First-principles data

Y2Ir3Ga in P63/mmc, #194, (10-10) surface, 4.7 Å slab
functional: PBEsol
mean density of states in a window of roughly ±0.2 eV centred on EF: 0.876 states/eV per atom

TiMo3, slab model of the (010) surface, film thickness ~9 Å, {110}-oriented with respect to the parent cubic axes
functional: mBEEF
mean density of states in a window of roughly ±0.2 eV centred on EF: 0.950 states/eV per atom

Hf3TaS2Se6 in P2/m, #10, 2D slab, layer count 1
functional: r²SCAN+D3(BJ)
remark: doubtful
mean density of states in a window of roughly ±0.2 eV centred on EF: 0.354 states/eV per atom

HfTiCu, slab model of the (110) surface, t ≈ 11 Å, outermost Cu atoms replaced with Au
functional: vdW-DF-cx
mean density of states in a window of roughly ±0.2 eV centred on EF: 0.828 states/eV per atom
spin polarization P close to the Fermi level: 14.17 %
largest atomic spin magnetic moment: 0.973 Bohr magnetons

Hf3NbAl2C2 in P3m1, #156, (11-20) surface, 8.0 Å slab
functional: HISS
mean density of states in a window of roughly ±0.2 eV centred on EF: 0.369 states/eV per atom

CoNi4Cu5 in C2/m, #12, (110) surface, 10.1 Å slab
functional: PBEsol
mean density of states in a window of roughly ±0.2 eV centred on EF: 1.072 states/eV per atom
spin polarization P close to the Fermi level: -61.54 %
largest atomic spin magnetic moment: 1.795 Bohr magnetons

LiTl in Pm-3m, (110) surface, 7.2 Å film
functional: mBEEF
mean density of states in a window of roughly ±0.2 eV centred on EF: 0.434 states/eV per atom

TaNb2O6 in P42/mnm, #136, (001) surface, 13.1 Å slab
functional: HSE06
mean density of states in a window of roughly ±0.2 eV centred on EF: 0.268 states/eV per atom

HfPdCu in P4/mmm, #123, (110) surface, 4.7 Å slab
functional: r2SCAN
mean density of states in a window of roughly ±0.2 eV centred on EF: 0.663 states/eV per atom

Hf2NiC in Cmcm
functional: r²SCAN+rVV10
mean density of states in a window of roughly ±0.2 eV centred on EF: 0.386 states/eV per atom

YMn2GeSi in I4mm, (100) surface, 7.7 Å film
functional: LDA
mean density of states in a window of roughly ±0.2 eV centred on EF: 0.769 states/eV per atom
spin polarization P close to the Fermi level: -26.32 %
largest atomic spin magnetic moment: 2.484 Bohr magnetons

AgCu7 in I4/mmm, #139, (100) surface, 5.5 Å slab
functional: PBEsol
mean density of states in a window of roughly ±0.2 eV centred on EF: 0.315 states/eV per atom

Ca3Ag2 in P4/mbm, #127, (101) surface, 11.4 Å slab
functional: LDA
mean density of states in a window of roughly ±0.2 eV centred on EF: 0.703 states/eV per atom

Y2Pd2In in P4/mbm, #127
functional: r2SCAN
remark: doubtful
mean density of states in a window of roughly ±0.2 eV centred on EF: 0.440 states/eV per atom

WIr2Al in P4/mmm, #123
functional: HSE06
mean density of states in a window of roughly ±0.2 eV centred on EF: 0.173 states/eV per atom
mean Fermi velocity ⟨vF⟩: 10.86 10⁵ m/s

Z phase (NbCrN), (101) surface, 5.5 Å slab
functional: HSE06
mean density of states in a window of roughly ±0.2 eV centred on EF: 0.338 states/eV per atom

Zr3Ta2AlC2 in P3m1, #156, (11-20) surface, 7.9 Å slab
functional: MGGAC
mean density of states in a window of roughly ±0.2 eV centred on EF: 0.614 states/eV per atom

Y3Sb2Te, (10-10) film, about 11 Å thick ({211} on the underlying cubic axes), with Sc for the outermost Y
functional: rev-vdW-DF2
mean density of states in a window of roughly ±0.2 eV centred on EF: 0.786 states/eV per atom

Ru2Co3Ni in P3m1, (11-20) surface, 5.2 Å film
functional: HSEsol
remark: doubtful: the cells may be in different spin or electronic states, so their differences needn't come from the stated change
mean density of states in a window of roughly ±0.2 eV centred on EF: 0.398 states/eV per atom
spin polarization P close to the Fermi level: 2.58 %

V3Ru4Ni in I4/mmm, #139
functional: HSE06
mean density of states in a window of roughly ±0.2 eV centred on EF: 0.491 states/eV per atom

In5AsSb4 in R-3m, (11-20) surface, 8.4 Å film
functional: r2SCAN
mean density of states in a window of roughly ±0.2 eV centred on EF: 0.531 states/eV per atom

Mn2Pd6Ag in C2/m, #12, (001) surface, 7.8 Å slab
functional: HSE06
remark: not the ground state
mean density of states in a window of roughly ±0.2 eV centred on EF: 0.344 states/eV per atom
spin polarization P close to the Fermi level: -18.42 %
largest atomic spin magnetic moment: 4.509 Bohr magnetons

NbPd8 in I4/mmm, #139, (100) surface, 12.4 Å slab
functional: r²SCAN+D3(BJ)-ATM
mean density of states in a window of roughly ±0.2 eV centred on EF: 0.833 states/eV per atom

LaBi2Sb2 in Cmcm, #63, (110) surface, 8.8 Å slab
functional: HSE06
mean density of states in a window of roughly ±0.2 eV centred on EF: 0.479 states/eV per atom